First-principles data

At the LDA level, monoclinic (P21/c) Hf0.5Zr0.5O2 with Be on 3.12% of the cation sites and compensating vacancies on 1.56% of the O sites (clamped to the polar phase's (111) plane at -2% biaxial strain, in its own lowest orientation, one quasi-random Zr16Hf15BeO63 cell) (remark: not checked against measurements; the monoclinic phase is strongly distorted) shows an energy referenced to the polar Pca21 film of 8.7 meV per formula unit.
At the r2SCAN+rVV10 level, an interstitial O atom close to the interface of amorphous HfO₂ with single-layer MoS₂ (0.4 Å into the monolayer MoS2 from interface 1, bonded to 3 Hf at charge +1, bonded to 3 Hf at charge -2, Fermi level at the VBM of monolayer MoS2, against O2 molecules) (remark: one site in one model; includes a wider rearrangement of the stack; the defect moves or rebonds away from this site; not converged with the cell's size; not checked against measurements) shows a ΔHf (q = 0) of -0.79 eV.
At the r2SCAN ΔSCF level, an In atom (with a share of the trapped electrons; neighbours O at 2.12, 2.13, 2.23 and 2.34 Å; nearest metal In at 2.90 Å; 1.53 Å from the defect) at an O vacancy (charge 0; the missing O was bonded to 3 In; nearest metals In at 1.5 Å, In at 1.9 Å, In at 2.7 Å, In at 2.8 Å and Zn at 2.9 Å) in In-Zn-O in the amorphous phase (In:Zn at. ratio 5:1) (remark: not checked against measurements; a learned potential made the glass) shows a XPS chemical shift ΔEb of the In 3d level relative to its mean in the defect-free film of 0.18 eV.
According to r²SCAN, potassium on the gallium site in beta-Ga₂O₃ (on the Ga site with 4 O neighbours at a mean 1.84 Å, net spin 4 μB at charge +2 and 3 μB at charge +1, in a metastable form at charge +1) (remark: the same atoms are lower as another defect; the spin is unsure; one charge would lose its carrier to a band; this method missed its lab check) has a (+/2+) defect level above the top of the valence band of -0.35 eV and a (+/2+) defect level below the bottom of the conduction band of 3.37 eV.
At the ωB97M-V/C-PCM//B3LYP-D4 level, the acid hydrolysis of the Si–F bond in Si(SiH₃)₃–F (a cluster model of halogen-etched silicon) by H₃O⁺ in aqueous solution (4 further explicit waters, etchant at 1 mol/L, an alternative to the lowest path found, direct path with no adduct) (remark: this method missed its lab check; probably too high, as the hydronium must stay beside the bond) shows a Gibbs free energy barrier at 25 °C (largest rise from the reactants or any preceding minimum) of 81.5 kJ/mol.
According to TASK, In_i point defect near the interface of a-Al₂O₃ on a-InGaZn₄O₇ (6.4 Å into the amorphous InGaZn4O7 from interface 1, bonded to 5 O at charge +3) (remark: one site in one model; shallow levels aren't counted; includes a wider rearrangement of the stack; the defect moves or rebonds away from this site) has a thermodynamically stable charge state for all Fermi levels in the gap of amorphous InGaZn₄O₇ of 3 e.
At the TASK on r2SCAN+rVV10 geometries level, a shorted capacitor of polar (Pca21) HfO2 (001) between C-ended TaC(111) electrodes (8 cation planes thick, rock-salt TaC strained to fit the film, single domain, polarization counted from cubic fluorite) (remark: the same calculation in HSE06 missed its lab check; an electrode reconstructed; an interface reacted) shows a p-type SBH (polarization into the interface) of 1.87 eV.
At the r2SCAN+rVV10//rev-vdW-DF2 level, the reaction Pt(CH3)2(CO)2* → Pt(CH3)2(CO)* + CO* on Si-terminated PtSi(011) (axes b < a < c) precovered with 5.7 I per nm² (1.58 nm² cell) (remark: the same calculation in rev-vdW-DF2 missed its lab check on clean surfaces' barriers; the surface itself rearranges; the barrier may be too high, as the path starts above the reactants' lowest state; no saddle was found on the path) shows an activation energy along the proposed path, from the adsorbed reactant of 0.99 eV.
At the PBEsol level, a SrTiO₃-based perovskite alloy with 1 Ca on the Sr sublattice and 1 Zr on the Ti sublattice per 8 formula units (one quasi-random cell, stress-free, space group P1) (remark: not checked against measurements) shows an ω_min of the optical phonons at Γ (40-atom cell, nonanalytic term excluded) of 50 1/cm and a frequency of the highest zone-center optical mode (40 atoms per cell, no LO/TO splitting) of 819 1/cm.
At the HSE06 level, erbium on the boron site in c-BN (remark: not converged with the cell's size; the host's gap may be too narrow; 4f levels left out) shows a (0/+) defect level above the top of the valence band of 0.24 eV and a donor ionization energy (0/+) of 5.55 eV.
According to DD-PBE0 on HSE06 geometries, zinc on the germanium site in argutite (GeO₂) (charge +1, spin 3/2, about C2h symmetry, nucleus: O with 2 Ge at 1.84 to 1.89 Å and 1 Zn at 1.95 Å, 2.53 Å from the atom with the most spin, mean of 2 alike) has an isotropic ¹⁷O hyperfine constant A_iso of -10.9 MHz, a ¹⁷O dipolar hyperfine coupling T (A∥ = a_iso + 2T) of -11.1 MHz, an oxygen-17 quadrupole coupling constant (QCC) of 9.28 MHz and a spin density integrated over the atom's Voronoi cell of 0.200 electrons.
According to transition-state theory on PBEsol with r2SCAN+rVV10's prefactor, a lone Y ad-atom on Ta(110) (remark: the same calculation in r2SCAN+rVV10 missed its lab check on barriers) has a hopping rate per path in the easiest direction at 25 °C of 2.4e+10 s⁻¹ and a hopping rate per path in the easiest direction at 100 °C of 5.5e+10 s⁻¹.
At the HSE06-D3(BJ)//r2SCAN+rVV10 level, the ligand transfer F* + Zn(C2H5)2 → C2H5* + ZnF(C2H5), which hands C2H5 to a top Al atom (originally bonded to 4 F and 2 O) on AlOF in amorphous form (1.39 nm² cell) (remark: r2SCAN+rVV10 missed its lab check on barriers; a more strongly bound state lies off this path; one site of one small amorphous model; the ligand ends on another atom; the starting site has a lower form) shows an effective barrier including desorption, defined as the largest rise from any state to a later state of 1.85 eV.
According to r2SCAN+rVV10, the band of the Si-O stretch of OH bonded to Hf and Si (one mode per cell) at the reacting site after the step Ge-O-H* + HfCl4 → Ge-O-HfCl3* + HCl (earlier: GeCl4 binds at O-H and loses Cl as HCl, then H2O replaces the grafted group's Cl with OH, releasing HCl (three times)) on α-cristobalite SiO₂(101) surface with 4.9 single silanol groups per nm² (1.6 nm² cell) (remark: the product may have lower forms; less sure, as it couples to atoms that were held) has a proportion of the band due to the named motion of 74 %.
At the LAK on r2SCAN geometries level, a Zn atom (neighbours O at 1.97, 2.00 and 2.04 Å; H at 1.67 Å; nearest metal Zn at 2.79 Å; 1.67 Å from the defect) at an O vacancy holding one H (charge +1; as H on metal; the missing O was bonded to 4 Zn; nearest metals Zn at 1.9 Å, Zn at 1.9 Å, Zn at 2.4 Å, Zn at 3.1 Å and Zn at 3.2 Å) in In-Zn-O in the amorphous phase (In:Zn at. ratio 1:2) (remark: such values missed their lab check; a learned potential made the glass) shows an electric quadrupole interaction constant C_Q(⁶⁷Zn) of 15.3 MHz and an electric field gradient asymmetry parameter of 0.37.
According to RPBE at r2SCAN's lattice, a defect pair of carbon on the aluminum site and carbon on the aluminum site in sapphire (Al₂O₃) (charge -2, Ci symmetry, local vibrational mode: the 3rd highest of 5, shared by the defect's C and C) (remark: its lab check passed, but had no case like this) has an ω_harm of 1341 1/cm.
At the HSE06-D3(BJ)//r2SCAN+rVV10 level, the etch step (*Ge)GeH2(OH) + HCl(g) → *GeH + GeH2Cl(OH)(g) (HCl breaking the last Ge-Ge back bond) on Ge(111), with one H on each top Ge atom (1.25 nm² cell) (remark: its k-points omit Γ, so the gap may be too wide) shows a calculated E_gap (thin slab, incl. surface states, before reaction) of 1.82 eV, a vacuum-aligned HOMO level of the starting slab of -5.07 eV, a lowest unoccupied orbital energy of the initial slab on the absolute vacuum scale of -3.25 eV, a calculated thin-slab bandgap (transition state, surface states included) of 1.82 eV, a calculated Eg (thin slab with surface states, after the step, any gaseous product desorbed) of 1.82 eV and a highest occupied orbital energy ε_HOMO of the slab relative to E_vac (post-step, any volatile product removed) of -4.87 eV.
According to optB88-vdW//rev-vdW-DF2, CH₃ on CoSi(100) (Co/Si termination) precovered by N,N′-diisopropylacetamidinate at 1.3 per nm² (1.56 nm² cell, iPr-amd: N,N'-diisopropylacetamidinate) (remark: the same calculation in rev-vdW-DF2 missed its lab check on clean surfaces) has a binding energy to the surface (negative if bound) of -2.11 eV.
According to HSE06 on r2SCAN geometries, an O atom (bonded to 3 Ga; 2.79 Å from the defect) at an O vacancy (charge +2; the missing O was bonded to 3 Ga; nearest metals Ga at 1.8 Å, Ga at 2.0 Å, Ga at 2.4 Å, Ga at 3.2 Å and Ga at 3.2 Å) in Ga-Zn-O in the amorphous phase (Ga:Zn at. ratio 5:1) (remark: such values missed their lab check; a learned potential made the glass) has a ¹⁷O quadrupole coupling constant (C_Q) of 6.67 MHz.
At the HSE06 level, F on O's site next to Sc on Hf's site in HfZrO4 (Pc) (polar orthorhombic phase, Hf and Zr in alternate (001) planes, charge -1, spin 1/2, on the O site with 2 Hf and 1 Zr at a mean 2.11 Å, about C1 symmetry, nucleus: F with 1 Sc at 2.13 Å, 1 Hf at 2.24 Å and 1 Zr at 2.34 Å, part of the defect, 2.34 Å from the atom with the most spin) (remark: in a test radical the isotropic part was over 25% off the all-electron value) shows an a_iso(¹⁹F) of 34.8 MHz and an axial component b of the fluorine-19 hyperfine interaction (A∥ = a_iso + 2b) of 5.09 MHz.
At the HSE06 level, In-site Ge with added H close to the a-HfO₂/a-In₂O₃ interface (3.1 Å into the amorphous In2O3 from interface 1) (remark: one site in one model; includes a wider rearrangement of the stack; its depth differs with its charge; not checked against measurements) shows an energy required to remove the H atom to a free atom, with the Fermi level at the VBM of amorphous In₂O₃ of 5.55 eV and a binding energy Eb referenced to an isolated H atom, positive for a bound state, for the Fermi level at the middle of the amorphous In₂O₃ band gap of 4.53 eV.
At the rev-vdW-DF2 level, the conversion of the adsorbed copper complex Cu(dmap)2 into Cu(CH₃N(CH₃)CH₂CH(CH₂)O)(dmap)* + H* on Al-terminated θ-CuAl₂(001) bearing 2.7 CH₃CH(CH₂)CH₃ per nm² (1.83 nm² cell, dmap: 1-dimethylamino-2-propoxide) (remark: the surface itself rearranges; the layer rearranges into a higher form than its reference, and a lower one may exist; the search may have missed a lower arrangement of the layer) shows a dTS(C-H), breaking bond of 1.51 Å, an imaginary frequency of the transition state (magnitude, rigid slab) of 1367 1/cm, a transition-state net Bader charge of the adsorbate of -2.72 e and a zero-point energy correction to the forward activation energy of -0.19 eV.
At the ωB97X-D3(BJ) level, the vapour-phase ligand metathesis Pt(CH₃)₂(1,5-C8H12) + Al(C₂H₅)₃ → Pt(C₂H₅)(CH₃)(1,5-C8H12) + Al(C₂H₅)₂(CH₃) (cod: 1,5-cyclooctadiene) shows a newly formed Pt–C bond distance in product 1 of 2.06 Å, a Mayer bond order of the new Pt-C bond in the first product of 0.90, a Hirshfeld charge q(Pt) in the first product of 0.36 e, an Al-C distance (new bond, second product) of 1.96 Å, a Mayer bond order of the new Al-C bond in the second product of 1.08 and a Hirshfeld charge at the Al center of the second product of 0.58 e.
At the HISS level, O_i point defect near the interface of a-HfO₂ on a-Al₂O₃ (1.8 Å into the amorphous HfO2 from interface 1, bonded to 2 Al + 1 O at charge +2, bonded to 4 Al at charge -2) (remark: one site in one model; the defect moves or rebonds away from this site; not converged with the cell's size; its depth differs with its charge; the same calculation in HSE06 missed its lab check) shows an effective correlation energy U_eff at charge state 0 of 2.32 eV and an effective correlation energy U_eff at charge state -1 of -1.60 eV.
At the HSE06 ΔSCF on r2SCAN geometries level, an In atom (with a share of the trapped electrons; neighbours O at 2.11, 2.21, 2.23, 2.37 and 2.38 Å; nearest metal In at 2.80 Å; 4.42 Å from the defect) at an O vacancy holding one H (charge -1; as H on metal; the missing O was bonded to 3 In and 1 Ga; nearest metals Ga at 2.0 Å, In at 2.3 Å, In at 2.3 Å, In at 2.4 Å and Ga at 2.8 Å) in a-InGaZnO (In:Ga:Zn = 2:3:1) (remark: not checked against measurements; a learned potential made the glass; it may ionize in a larger cell; metals trap two of the electrons, and in HSE06 such forms are almost never as stable as charge +1; includes a lasting rearrangement of the glass; without the cell's charged background, about 0.2 eV higher per unit of positive charge) shows a XPS chemical shift ΔEb of the In 3d level relative to its mean in the defect-free film of -0.78 eV.
According to HSE06 + one-dimensional multiphonon theory, N on O's site in rhombohedral LaAlO3 (R-3c) (net spin 1 μB at charge +4 and 0 μB at charge +3) (remark: it has rearranged away from the named sites; the repulsion is overstated; such values missed their lab check badly, and real capture can be far faster) has a direct multiphonon-emission cross section for valence-band hole capture at 300 K, q = +3 of 9.4e-22 cm², a direct multiphonon-emission cross section for valence-band hole capture at 150 K, q = +3 of 5.7e-24 cm², a direct multiphonon-emission cross section for valence-band hole capture at 450 K, q = +3 of 1.2e-20 cm², a direct multiphonon rate coefficient for hole capture at T = 300 K into the defect with initial charge q = +3 of 6.7e-15 cm³/s and a local Arrhenius activation energy of the cross-section for capturing a hole at charge +3, near 300 K of 0.18 eV.
At the r²SCAN level, a defect pair of oxygen on the carbon site and gallium on the silicon site in 4H-SiC (4H polytype, charge +1, on the Si site with 4 C at 1.89 to 1.90 Å and the C site with 4 Si at 1.88 to 1.90 Å, atom: Ga with 3 C at 1.94 Å and 1 O at 2.30 Å, part of the defect) shows a QTAIM atomic charge of Ga in the ground state of 1.27 e.
At the rev-vdW-DF2 level, atomic Cl adsorbed on Ni-terminated δ-Ni2Si(100) (axes b < a < c) precovered with 11.5 H per nm² (1.05 nm² cell) (remark: the layer rearranges into a higher form than its reference, and a lower one may exist) shows a minimum bond length from adsorbed-species chlorine to surface nickel of 2.33 Å.
According to BEEF-vdW on rev-vdW-DF2 geometries, an ordered monolayer of the phosphonic acid C6H6F9O3P (R-PO(OH)2 → RPO3H* + ½ H2, R = 1H,1H,2H,2H-perfluorohexyl) on bare Pt(111) (2.5 molecules per nm², 1 per cell) (remark: this kind of calculation missed its lab check; such changes were mostly too negative) has a work function change upon coating of -0.08 eV.
According to HSE06 ΔSCF on r2SCAN+rVV10 geometries, a Cl atom (in Cl3Ti; bonded to Ti; one of 2 alike) of the adsorbed product of the step O-H* + TiCl4 → O-TiCl3* + HCl on hydroxylated rutile SnO2(110), with 4.7 terminal OH and 4.7 bridging OH per nm² (coverage 0.78 per nm²) (remark: not checked against measurements; the product may have lower forms) has a Cl 2p3/2 core-electron binding energy shift (ΔCEBE) relative to Cl bound to Ti in an isolated TiCl₄ molecule of -2.78 eV.
According to r²SCAN, an O atom (bonded to 3 In and 1 Ga; 3.10 Å from the defect) at an O vacancy (charge 0; the missing O was bonded to 2 In and 2 Ga; nearest metals In at 1.8 Å, Ga at 2.1 Å, Ga at 2.1 Å, In at 2.6 Å and Ga at 3.3 Å) in In-Ga-O in the amorphous phase (In:Ga at. ratio 1:2) (remark: not checked against measurements; a learned potential made the glass; with the core hole its sign may differ) has an O 1s binding energy shift in the initial-state approximation, relative to the O mean in the pristine film of -0.26 eV and a ΔEB(O 1s, initial state) with respect to the same site in the defect-free cell of -0.18 eV.
At the HSE06 on r2SCAN geometries level, an O atom (bonded to 3 In and 1 Ga; 3.00 Å from the defect) at an O vacancy with one H 2.8 Å away (charge -1; as H on metal; the missing O was bonded to 2 In, 1 Ga and 1 Zn; the metals nearest to the vacant site are In at 1.5 Å, In at 2.1 Å, Zn at 2.2 Å, Ga at 2.2 Å and Ga at 3.4 Å) in a-InGaZnO (In:Ga:Zn = 3:1:2) (remark: such values missed their lab check; a learned potential made the glass; metals trap two of the electrons, and in HSE06 such forms are almost never as stable as charge +1; the sign means little, as η is near 1) shows a ¹⁷O quadrupole coupling constant (C_Q) of -1.21 MHz.